Compound; Symmetry; Functional; Average distance from Nb to its 6 nearest neighbors [Å]; Average distance from Ta to its 6 nearest neighbors [Å]
Nb1 P4 Ta3; C2, no. 5; DFT-PBE; 2.542; 2.540